{"compound": "a-HfO2 (6.7 OH/nm²)", "system": "gain peak (mostly the bend of OH bonded to two Hf) in the infrared difference spectrum (after less before, reacting groups only, field normal to the surface, 20 cm-1 line width) of the step O-HfCl3* + H2O → O-HfCl2(OH)* + HCl (earlier: HfCl4 binds at O-H and loses Cl as HCl), 1.2 nm² surface cell", "method": "r2SCAN+rVV10", "remark": "such values missed their lab check in r2SCAN+rVV10; one small patch, and a learned potential made the glass; the product may have lower forms", "vibrational frequency in the harmonic approximation [cm⁻¹]": 1298}